[DFT-HSE06] Mg-La-Zn-In compound MgLa2Zn4In3 (C222), substitutional Ge on the In site (4-fold site), 1 out of 9: electronic density of states near the Fermi level (within about 0.4 eV) = 0.301 states/eV per atom
[MS1] CaLa2ThN4 (I4/mmm), Ce substituting for Th, 1 in 4 (remark: doubtful: it includes the strain energy of another functional's geometry): substitutional energy = 0.4 eV
[r²SCAN+SOC] Y3InS (yttrium indium sulfide) (Cmcm), substitutional Se on the S site, 1 out of 6: electronic density of states near the Fermi level (within about 0.4 eV) = 0.708 states/eV per atom
[DFT (LDA)] Ba-La-Zn compound BaLaZn4 (P6/mmm), substitutional Ca on the Ba site, x_Ca = 11.1%: electronic density of states near the Fermi level (within about 0.4 eV) = 0.783 states/eV per atom
[DFT (LDA)] Sc-Ru-Al compound Sc8Ru2Al (Cm), substitutional W on the Sc site (5-fold site), 1 out of 24: electronic density of states near the Fermi level (within about 0.4 eV) = 0.900 states/eV per atom
[DFT-HSE06] SnGeTe3 (Ima2): electronic density of states near the Fermi level (within about 0.2 eV) = 0.322 states/eV per atom
[DFT-HSE06] TaTeSe3 (Ama2): calculated energy gap = 0.0 eV
[WC] Cs2Li3At5 (C2/m) (remark: doubtful: it includes the strain energy of another functional's geometry): formation enthalpy = -1.3 eV per atom
[DFT-r2SCAN] YScN2 (yttrium scandium nitride) (Pmmm): lattice constant a = 3.317 angstrom, b = 4.733 angstrom, unit-cell edge length c = 10.00 angstrom
[SCAN+rVV10] MgCdS2 (magnesium cadmium sulfide) (Pmmn), (010) surface, 15.9 Å slab: calculated minimum direct band gap = 1.841 eV
[DFT-PBEsol] K4AuCuAs2 (C2/m), neutral Cu vacancy, 32-atom cell: calculated largest energy gap near the Fermi level = 0.828 eV, calculated occupied-unoccupied gap = 0.000 eV
[r²SCAN+SOC] HgZn2Se3 (Cc), Au substituting for Hg, 1 in 6 (remark: doubtful: it includes the strain energy of another functional's geometry): substitutional energy = 1.4 eV
[DFT-PBEsol] CoGe2 (cobalt germanide), (100) surface slab, ≈7 Å thick, Co → Pt substitution at the outermost Co sites: average nearest-neighbour interatomic distance = 2.425 angstrom, vertical distance between the top and bottom atoms = 6.070 angstrom, distance from a substituted site to the nearest host atom in the film = 2.464 angstrom
[r²SCAN+D3(BJ)-ATM] Ca2MgAu3Al4 (C222), Ge substituting for Al (site 3 of 3), 1 in 12: electronic density of states near the Fermi level (within about 0.4 eV) = 0.461 states/eV per atom
[HSEsol] Tl5InS4 (thallium indium sulfide) (C2/m), two-dimensional (2D) nanosheet, layer number N = 1: electron affinity χ = 3.8 eV
[DFT-PBEsol] HgWO4 (mercury tungsten oxide) (C2/c), substitutional N on the O site (4-fold site), 1 out of 16: calculated occupied-unoccupied gap = 0.493 eV
[rev-vdW-DF2] CuGeNO(010) surface (Pmc2_1), 20.2 Å slab: valence band maximum below the vacuum level = 5.7 eV
[DFT-HSE06] SrCoSi (P4/nmm), (100) surface, 5.8 Å film: electronic density of states near the Fermi level (within about 0.2 eV) = 0.549 states/eV per atom
[DFT-r2SCAN] Ba-Ir-Ga compound BaIrGa6 (P4/mmm), substitutional K on the Ba site, 1 out of 4: substitutional energy = 1.7 eV
[r²SCAN+D3(BJ)] Nb3VGa2C2 (niobium vanadium gallium carbide) (P3m1), (11-20) surface, 7.7 Å slab: electronic density of states near the Fermi level (within about 0.2 eV) = 0.659 states/eV per atom
[DFT-HSE06] In4BiTe3 (I4/mmm), P substituting for Te (site 1 of 2), 1 in 12: electronic density of states near the Fermi level (within about 0.4 eV) = 0.291 states/eV per atom
[PBEsol+D3(BJ)] LiCaGaN2 (P21/c), (010) surface, 13.8 Å film: valence band maximum below the vacuum level = 4.0 eV
[DFT-HSE06] MgHg2ZnTe4 (magnesium mercury zinc telluride) (R3m): lattice constant a = 4.556 angstrom, unit-cell edge length c = 44.53 angstrom, mass density = 6.230 g/cm3, average nearest-neighbour interatomic distance = 2.761 angstrom, shortest interatomic distance = 2.661 angstrom
[EV93] AsSeCl (C2/m): directionally averaged hole effective mass (harmonic mean) = 0.926 mₑ
[PET-OMat-S (machine-learned potential)] Hf4Cu4Ge2Si2Bi3Sb (Fmm2): VRH shear modulus G = 32.10 GPa, Hill-averaged Young's modulus = 86.00 GPa, ω_max(Γ) of the simulation cell = 284.4 1/cm, E_mix (ref. Hf2Cu2GeSiSb2 and Hf2Cu2GeSiBi2, both P-4m2) = 1.944 meV/atom, VRH Poisson's ratio = 0.339, longitudinal sound speed in the polycrystalline material = 3.581 km s⁻¹
[PET-OMAD-S (machine-learned potential)] La8SbP3Te4 (R-3m), As substituting for P, 1 in 6: substitutional energy = 0.1 eV
[HLE17] SrZrGe2O7 (C2), substitutional Cl on the O site (site 3 of 4), 1 out of 21: total spin moment per cell = 1.002 μ_B, maximum local spin moment = 0.322 μ_B
[MACE-MPA-0 (machine-learned potential)] Rh-Ni-Cu-Al compound RhNi4CuAl6 (Amm2), neutral H interstitial defect, 24 atoms per supercell, pure elements as reference: defect formation energy = 0.8 eV
[r²SCAN+SOC] Ta8NiB6 (tantalum nickel boride) (Amm2), two dopants in close proximity: electronic density of states near the Fermi level (within about 0.4 eV) = 0.343 states/eV per atom
[DFT-r2SCAN] Mg-Sc-Ni compound MgScNi4 (F-43m), neutral antisite Mg on the Ni sublattice, 24-atom simulation cell: average outward relaxation of the first-neighbor shell around the defect = 0.042 angstrom, maximum displacement of a host atom from its unrelaxed position = 0.096 angstrom
[DFT (LDA)] Ti2FePtSb2 (titanium iron platinum antimonide) (I-42d), (110) surface, 8.5 Å slab: valence band maximum below the vacuum level = 4.4 eV
[r²SCAN+SOC] Sc-Rh-Au-Ag compound Sc4RhAu2Ag (R-3m), (11-20) surface, 11.8 Å slab: electron work function = 3.6 eV